Sr4Ta2O9 [P-3c1] | r2SCAN | net magnetic moment 0.00 μB per atom